crystal, case, functional, remark, result
gaseous ReO2Me, name: methyldioxorhenium, binary-encounter-Bethe (BEB) theory on G0W0 levels//ωB97X-D3(BJ), not checked against measurements, total ionisation cross section σ_ion for 10 eV electrons 0.149 Å²; total ionisation cross section σ_ion for 12 eV electrons 0.471 Å²; total ionisation cross section σ_ion for 15 eV electrons 1.48 Å²; total ionisation cross section σ_ion for 20 eV electrons 3.91 Å²; total ionisation cross section σ_ion for 30 eV electrons 7.34 Å²; total ionisation cross section σ_ion for 50 eV electrons 10.3 Å²
•Ga≡N3 defect near the SiO₂/GaN(11̄00) interface, "0.7 Å into the GaN from interface 2, total charge +1, reaction: Ga-H + H on an anion → bare Ga + H2", r2SCAN, one path at one site in one model; the reactants have a lower arrangement; only H's modes are counted; not checked against measurements, "zero-point energy correction to the forward activation energy, with hydrogen -0.094 eV; zero-point energy of the transition state minus that of the reactant state, with deuterium -0.066 eV; ZPVE correction to the reverse reaction barrier with H -0.036 eV; change in reverse barrier height due to zero-point energy, D case -0.025 eV; ZPE correction to ΔE_rxn with ordinary hydrogen (protium) -0.058 eV; ΔZPE of reaction for D -0.041 eV"